Q: What does rev-vdW-DF2 give for the band of the umbrella of SiH3 bonded to Ge (mixed with the umbrella of SiH3 bonded to Si; one mode per cell) at the reacting site after the step Si2H6(g) → SiH3* + SiH3* (at two bonded surface atoms (bare Si and bare Ge)) on otherwise H-covered Si(110) (1.3 nm² cell) (remark: the product may have lower forms)?
A: The wave number (harmonic) is 824 cm⁻¹.

Q: What does RPBE give for Ti atom migration along the coincidence-matched Cu(111)/TiN(111) heterointerface with N-terminated TiN (commensurate 4:3 interface supercell, rotated 30°, TiN strained -2.4%/-2.4%) (remark: the same calculation in r2SCAN missed its lab check; an idealized interface)?
A: The excess energy of Ti on a substitutional site over the most favorable Ti configuration there is 0.11 eV and the excess energy of the Ti_Cu–V_Cu defect complex over the most favorable Ti state there is 0.00 eV.

Q: What does r2SCAN with a full core hole give for an O atom (neighbours Ga at 1.88 Å (which has 5 O), Ga at 1.97 Å (5 O), In at 2.14 Å (6 O), In at 2.26 Å (6 O)) in amorphous In-Ga-Zn-O (In:Ga:Zn = 2:3:1) (undefected host, quenched structure no. 3, broadening width 1 eV, energies corrected to reproduce the experimental peak in ZnO) (remark: such values missed their lab check; a learned potential made the glass)?
A: The O K-edge XANES onset energy at σ = 0.25 Mb is 532.53 eV, the O K-edge XAS intensity-weighted average energy (IWAE, 528–548 eV) is 539.21 eV, the position of the 1st of 4 absorption peaks at the O K edge is 534.1 eV, the energy of the 2nd of 4 maxima in the oxygen K-edge X-ray absorption spectrum is 537.5 eV, the O K-edge XAS peak energy E_peak (3rd of 4) is 542.0 eV and the E_peak (O K-edge XAS, peak 4 of 4) is 546.0 eV.

Q: What does ωB97M-V/SMD//B3LYP-D4 give for the second intermediate in the aqueous cleavage of the Sc-O bond of ScF₂(H₂O)-OSc(OH)₂(H₂O) (a cluster model of Sc₂O₃) by F⁻ (3 further explicit waters, etchant at 1 mol/L, a path on which the metal first binds the new group; at this point: with the bond whole and a new group other than water on the metal)?
A: The Sc–O(leaving group) Wiberg bond index is 0.20, the central Sc atomic charge (IAO) is 1.44 e and the intrinsic atomic orbital (IAO) charge of the departing oxygen is -0.69 e.